Simulation summary

Task: estimate the r2SCAN meta-GGA result for Mo substituting for Sn in rutile SnO2 (P42/mnm) (1 in 8).
Answer: lattice parameter a 4.752 Å, lattice constant c 3.211 Å, ⟨d⟩ from the doped site to its 6 NNs 2.037 Å and lattice volume change on a per-atom basis -0.473 %

Q: What does r2SCAN meta-GGA give for ordered Hf0.5Zr0.5N (Pmmn, No. 59)?
A: The lattice parameter a is 3.164 Å, the lattice parameter b is 5.458 Å, the lattice constant c is 5.485 Å, the calculated density is 10.44 g/cm3, the mean nearest-neighbour distance is 2.267 Å and the shortest interatomic contact is 2.256 Å.